## amorphous SiO2 with 4.1 Si-CH3 per nm², one impact of a neutral 25 eV Ar atom, incident along the normal, aimed at a point 0.1 Å from the highest Si atom, on a line that passes 1.28 Å from H 1.7 Å above the top and 1.40 Å from C 0.8 Å above the top, slab at 0 K
r2SCAN molecular dynamics results
remark: not checked against measurements; one trajectory, not a mean; a learned potential made the glass
exit angle of the scattered Ar from the surface normal: 37 deg
angular deflection of the scattered argon from its initial direction: 143 deg